Sb-substituted 2H-MoS2 (P63/mmc, 2.08% of S replaced, N_Sb = 7.7×10²⁰ cm⁻³), bulk layered host at its undoped r2SCAN+rVV10 lattice constants, regularly spaced neutral dopants, without spin-orbit effects | LAK on r2SCAN+rVV10 geometries (remark: not checked against measurements) | energy of the conduction valley at K relative to the band edge (undoped host) 0.039 eV | change on doping in the energy of the conduction valley at K relative to the band edge 0.055 eV
2H-MoTe2 (space group P63/mmc) doped with 1.6×10²¹ cm⁻³ arsenic occupying 6.25% of the tellurium sites, bulk layered host at its undoped r2SCAN+rVV10 lattice constants, regularly spaced neutral dopants, without spin-orbit effects | TASK on r2SCAN+rVV10 geometries (remark: not checked against measurements; its carriers are neither clearly free nor bound) | energy of the conduction valley at K relative to the band edge (undoped host) 0.027 eV | change on doping in the energy of the conduction valley at K relative to the band edge -0.070 eV | depth of the valence valley at K below the valence band edge (undoped host) 0.038 eV